Computed values

| Crystal | Space group | Functional | Formation energy [eV per atom] |
|---|---|---|---|
| intermetallic Au$_2$AgPd$_2$Zn$_2$ | C2/m, no. 12 | TM | -0.26 |